DFT results

| crystal | space group | system | experimental value | functional | remark | work function [eV] |
|---|---|---|---|---|---|---|
| W-Mo compound WMo4 | C2/m | (100) facet, 19.4 Å film | - | BLYP | - | 3.47 |
| BiNbC2 (bismuth niobium carbide) | R3m | two-dimensional crystal, 3 layers | - | PBE | doubtful | 5.78 |
| Zr2N (zirconium nitride) | P42/mnm | (001) facet, 6.6 Å film | - | rev-vdW-DF2 | - | 3.26 |
| beta-MoSi2 | P6222 | (0001) surface, 6.6 Å film | MoSi2 (I4/mmm): work function = 4.73 eV | PBE | - | 4.16 |
| Nb3CN2 | P-6m2 | (11-20) facet, 7.5 Å film | - | PBE | - | 4.02 |
| 1T-Nb2CS2 | - | two-dimensional crystal, 2 layers | - | PBE+rVV10L | - | 5.54 |
| Fe2SeTe | Pmmn | (100) surface, 5.8 Å film | - | LDA | - | 4.91 |
| Sc2VN3 (scandium vanadium nitride) | - | thin film exposing the (10-10) face, about 8 Å thick ({211} on the underlying cubic axes), with In for the outermost Sc | - | HSE06+D3(BJ)-ATM | doubtful: this k-mesh is coarse for a metal | 4.58 |
| Ni-Fe compound NiFe | - | thin film exposing the (110) face, about 9 Å thick ({100} on the underlying cubic axes) | - | optB86b-vdW | - | 4.78 |
| Hf2TeSe3 | P-3m1 | two-dimensional crystal, 1 layer | - | PBEsol | - | 5.04 |
| Pt-Ni-Al compound PtNiAl2 | Pmmm | (110) facet, 4.2 Å film | - | PBEsol | - | 4.85 |
| CuO (copper monoxide) | P42/mmc | (101) facet, 10.1 Å film | CuO (C2/c): work function = 5.34 eV (photoemission) | PBEsol | - | 5.50 |